{"compound": "gas-phase ligand-exchange reaction Al(CH3)2Cl + Al(C2H5)3 → Al(C2H5)(CH3)2 + Al(C2H5)2Cl", "method": "PBE0-D3(BJ)//ωB97X-D3(BJ)", "remark": "not checked against measurements", "reaction enthalpy at 298 K [kJ/mol]": -1.3}